Computed values

Within HSE06, PdNiPtSi2 (Pmc21) (+2.4% biaxial strain in the (100) plane) is found to have a D(E) averaged from about 0.2 eV below to about 0.2 eV above E_F of 0.115 states/eV per atom, a strain energy per atom of 10.31 meV per atom and a mean in-plane stress σ_∥ (positive = tensile) of 4.933 GPa. tetragonal PtTi4Al5 (P4/m, no. 83) (-1.2% uniaxial strain along [001]) was studied in vdW-DF-C09, where its D(E) averaged from about 0.2 eV below to about 0.2 eV above E_F equals 0.610 states/eV per atom. WVTe4 (Cm) was studied in rVV10, where its D(E) averaged from about 0.2 eV below to about 0.2 eV above E_F equals 0.479 states/eV per atom. Within LAK, CuInSn (F-43m) is found to have a D(E) averaged from about 0.2 eV below to about 0.2 eV above E_F of 0.314 states/eV per atom and an average v_F of 11.66 10⁵ m/s. Within r2SCAN, Pt2SiGe2 (R3m) is found to have a D(E) averaged from about 0.2 eV below to about 0.2 eV above E_F of 0.376 states/eV per atom. Within r2SCAN, monoclinic CrIr2 (C2/m, no. 12) is found to have a D(E) averaged from about 0.2 eV below to about 0.2 eV above E_F of 0.894 states/eV per atom, a G_VRH of 191.7 GPa, a Young's modulus (Voigt–Reuss–Hill average) of 486.2 GPa, an isotropic Poisson ratio (VRH) of 0.268, an isotropic aggregate V_P of 5.766 km s⁻¹ and a v_t (polycrystal) of 3.246 km s⁻¹. ScCo2Al5 (I4/mmm) was studied in N12, where its D(E) averaged from about 0.2 eV below to about 0.2 eV above E_F equals 0.559 states/eV per atom. Within LDA, ZrRhAl5 (P4/mmm) is found to have a D(E) averaged from about 0.2 eV below to about 0.2 eV above E_F of 0.323 states/eV per atom. tetragonal Li4RuO4 (I4/m, no. 87) was studied in PBEsol, where its D(E) averaged from about 0.2 eV below to about 0.2 eV above E_F equals 0.327 states/eV per atom, its spin polarization near the Fermi level equals 83.56 %, its G_VRH equals 29.19 GPa, its Young's modulus (Voigt–Reuss–Hill average) equals 77.64 GPa, its second-order elastic constant C11 equals 124.2 GPa and its second-order elastic constant C12 equals 64.69 GPa. Within PBEsol, trigonal Co2Ni7 (P-31m, no. 162) is found to have a D(E) averaged from about 0.2 eV below to about 0.2 eV above E_F of 1.254 states/eV per atom, a spin polarization near the Fermi level of -74.90 % and a largest single-site spin moment (m_max) of 1.676 Bohr magnetons. Within MS1, hexagonal AgCeCu2 (P6_3/mmc, no. 194) (on the lattice of MgCeCu2) (remark: doubtful: the average over energy may be far from the value at the Fermi level itself, and can even change the other way) is found to have a D(E) averaged from about 0.2 eV below to about 0.2 eV above E_F of 1.513 states/eV per atom. tetragonal Ni7GaAs2 (I4/mmm, no. 139) (-1% biaxial strain in the (001) plane) was studied in PBEsol, where its D(E) averaged from about 0.2 eV below to about 0.2 eV above E_F equals 0.430 states/eV per atom, its strain energy per atom equals 1.256 meV per atom and its mean in-plane stress σ_∥ (positive = tensile) equals -1.676 GPa. cubic Nb6PdPt (Pm-3, no. 200) was studied in r2SCAN (remark: doubtful), where its D(E) averaged from about 0.2 eV below to about 0.2 eV above E_F equals 1.168 states/eV per atom. rhombohedral Ti2CoPtSi2 (R3m, no. 160) was studied in HISS, where its D(E) averaged from about 0.2 eV below to about 0.2 eV above E_F equals 0.423 states/eV per atom. tetragonal RuPt4Ni3 (I4/mmm, no. 139) was studied in r2SCAN, where its D(E) averaged from about 0.2 eV below to about 0.2 eV above E_F equals 1.197 states/eV per atom, its spin polarization near the Fermi level equals -47.64 %, its G_VRH equals 98.07 GPa, its Young's modulus (Voigt–Reuss–Hill average) equals 256.3 GPa, its second-order elastic constant C11 equals 306.2 GPa and its second-order elastic constant C12 equals 181.4 GPa. orthorhombic ordered Ge1.5Si1.5C2 (Imm2, no. 44) (+2.25% shear strain between [010] and [100]) was studied in GFN1-xTB (tight binding), where its D(E) averaged from about 0.2 eV below to about 0.2 eV above E_F equals 0.129 states/eV per atom, its strain energy per atom equals 1.292 meV per atom and its τ equals 1.335 GPa. Within PBEsol, tetragonal CaCo2Pb2 (I4/mmm, no. 139) is found to have a D(E) averaged from about 0.2 eV below to about 0.2 eV above E_F of 0.580 states/eV per atom, a G_VRH of 23.06 GPa, a Young's modulus (Voigt–Reuss–Hill average) of 62.74 GPa, a second-order elastic constant C11 of 94.75 GPa, a second-order elastic constant C12 of 58.84 GPa and a second-order elastic constant C13 of 64.01 GPa. trigonal NbAl3CN3 (P3m1, no. 156) was studied in r2SCAN, where its D(E) averaged from about 0.2 eV below to about 0.2 eV above E_F equals 0.243 states/eV per atom. Within HSE12s, HfIr (P4/mmm) is found to have a D(E) averaged from about 0.2 eV below to about 0.2 eV above E_F of 0.505 states/eV per atom and an average v_F of 7.094 10⁵ m/s. orthorhombic TaTi2C (Cmmm, no. 65) was studied in MS2, where its D(E) averaged from about 0.2 eV below to about 0.2 eV above E_F equals 0.722 states/eV per atom and its average v_F equals 2.605 10⁵ m/s. Within PBEsol, V7Li (I4/mmm) is found to have a D(E) averaged from about 0.2 eV below to about 0.2 eV above E_F of 1.412 states/eV per atom. Within PBEsol, rhombohedral Sc2InS (R-3m, no. 166) (+3% uniaxial strain along [1-100], other dimensions held) is found to have a D(E) averaged from about 0.2 eV below to about 0.2 eV above E_F of 0.502 states/eV per atom, an average v_F of 3.960 10⁵ m/s, a strain energy per atom of 7.609 meV per atom and an axial stress under uniaxial loading (tensile positive) of 3.844 GPa. Within OFR2, TiNb3CN3 (P3m1) (-0.8% biaxial strain in the (0001) plane) is found to have a D(E) averaged from about 0.2 eV below to about 0.2 eV above E_F of 0.416 states/eV per atom, a strain energy per atom of 1.419 meV per atom and a mean in-plane stress σ_∥ (positive = tensile) of -2.767 GPa. tetragonal YSc2InN (P4/mmm, no. 123) (+3% biaxial strain in the (100) plane, other dimensions held) was studied in r2SCAN, where its D(E) averaged from about 0.2 eV below to about 0.2 eV above E_F equals 0.529 states/eV per atom, its strain energy per atom equals 24.67 meV per atom and its mean in-plane stress σ_∥ (positive = tensile) equals 6.471 GPa. Within r2SCAN-L, tetragonal NbMoCo (I4mm, no. 107) is found to have a D(E) averaged from about 0.2 eV below to about 0.2 eV above E_F of 1.010 states/eV per atom and an average v_F of 3.725 10⁵ m/s. Within r2SCAN, trigonal HfTaSe4 (P-3m1, no. 164) (+1.5% biaxial strain in the (0001) plane) is found to have a D(E) averaged from about 0.2 eV below to about 0.2 eV above E_F of 0.404 states/eV per atom. Within PBEsol, tetragonal BaAgPb6 (P4/mmm, no. 123) is found to have a D(E) averaged from about 0.2 eV below to about 0.2 eV above E_F of 0.395 states/eV per atom, a G_VRH of 6.84 GPa, a Young's modulus (Voigt–Reuss–Hill average) of 19.44 GPa, a second-order elastic constant C11 of 51.57 GPa, a second-order elastic constant C12 of 29.76 GPa and a second-order elastic constant C13 of 36.95 GPa. Within PBEsol, rhombohedral Ru2HfVN4 (R3m, no. 160) is found to have a D(E) averaged from about 0.2 eV below to about 0.2 eV above E_F of 0.441 states/eV per atom and a spin polarization near the Fermi level of 81.94 %. orthorhombic CuNi2AuIn2 (Cmmm, no. 65) (+1.5% uniaxial strain along [001]) was studied in PBEsol, where its D(E) averaged from about 0.2 eV below to about 0.2 eV above E_F equals 0.597 states/eV per atom, its strain energy per atom equals 1.804 meV per atom and its axial stress under uniaxial loading (tensile positive) equals 2.429 GPa. monoclinic MnFePd3Ni3 (C2/m, no. 12) was studied in TASK, where its D(E) averaged from about 0.2 eV below to about 0.2 eV above E_F equals 0.559 states/eV per atom, its spin polarization near the Fermi level equals -56.85 % and its largest single-site spin moment (m_max) equals 4.084 Bohr magnetons. Within BEEF-vdW, tetragonal BaPdPb3 (I4mm, no. 107) (remark: doubtful) is found to have a D(E) averaged from about 0.2 eV below to about 0.2 eV above E_F of 0.418 states/eV per atom. Within r2SCAN, orthorhombic TiMnPdCd (Pmmm, no. 47) (+1.5% biaxial strain in the (010) plane) (remark: doubtful) is found to have a D(E) averaged from about 0.2 eV below to about 0.2 eV above E_F of 0.683 states/eV per atom, an average v_F of 3.659 10⁵ m/s, a spin polarization near the Fermi level of -26.10 % and a largest single-site spin moment (m_max) of 3.263 Bohr magnetons.